First-principles data

VAg3 in Pm-3m (+1% uniaxial strain along [111], other dimensions held) was studied in DFT (PBE), where its density of states within about 0.2 eV of the Fermi level equals 0.692 states/eV per atom, its mean Fermi velocity equals 3.331 10⁵ m/s, its spin polarisation near the Fermi level equals 38.89 %, its largest spin moment on one atom equals 2.773 μB, its energy relative to the unstrained cell equals 0.797 meV/atom and its uniaxial stress, positive in tension equals 1.468 GPa.

A sheet of VS2 (on the lattice of TaS2) was studied in WC, where its density of states within about 0.2 eV of the Fermi level equals 0.434 states/eV per atom, its spin polarisation near the Fermi level equals 47.24 % and its largest spin moment on one atom equals 1.067 μB.

Within DFT (PBE), tetragonal BaGeO2S in P4/mmm, tetragonal (remark: doubtful) is found to have a density of states within about 0.2 eV of the Fermi level of 0.235 states/eV per atom.

tetragonal Ti2GaAl in P4/mmm, tetragonal (+4.5% strain applied along the [110] axis) was studied in DFT (PBE), where its density of states within about 0.2 eV of the Fermi level equals 0.853 states/eV per atom, its mean Fermi velocity equals 3.417 10⁵ m/s, its energy relative to the unstrained cell equals 12.64 meV/atom and its uniaxial stress, positive in tension equals 5.556 GPa.

Within DFT (PBEsol), tetragonal WO2 (tungsten(IV) oxide) in P42/mnm, tetragonal (same cell size and shape as MnO2) (remark: doubtful) is found to have a density of states within about 0.2 eV of the Fermi level of 0.478 states/eV per atom.

HfMoC2 in R-3m was studied in DFT (PBEsol), where its density of states within about 0.2 eV of the Fermi level equals 0.315 states/eV per atom and its mean Fermi velocity equals 5.115 10⁵ m/s.

Within DFT (PBE), C15 HfCo2 in Fd-3m (spins ferromagnetic) is found to have a density of states within about 0.2 eV of the Fermi level of 1.308 states/eV per atom and a largest spin moment on one atom of 0.635 μB.

Within DFT (PBE), cubic Mo6IrPt in Pm-3, cubic is found to have a density of states within about 0.2 eV of the Fermi level of 1.210 states/eV per atom.

Within WC, orthorhombic Ti2NbTaSi4 in Pmmm, orthorhombic (biaxial ε∥ = -0.8%, (010) plane) (remark: doubtful: the k-mesh, or the interpolation on it, may be too coarse) is found to have a density of states within about 0.2 eV of the Fermi level of 0.531 states/eV per atom.

Within DFT (PBEsol), TaGe in F-43m is found to have a density of states within about 0.2 eV of the Fermi level of 0.818 states/eV per atom and a mean Fermi velocity of 3.876 10⁵ m/s.

Within DFT (PBEsol), tetragonal MnO (manganous oxide) in P42/mmc, tetragonal (remark: not the ground state) is found to have a density of states within about 0.2 eV of the Fermi level of 0.539 states/eV per atom, a mean Fermi velocity of 2.591 10⁵ m/s, a spin polarisation near the Fermi level of -23.35 % and a largest spin moment on one atom of 3.123 μB. When MnO (Fm-3m) is measured, the ordered moment is 5 μB (for Mn, neutron diffraction).

monoclinic Ni4SiGe3 in Pm, monoclinic was studied in WC, where its density of states within about 0.2 eV of the Fermi level equals 0.284 states/eV per atom.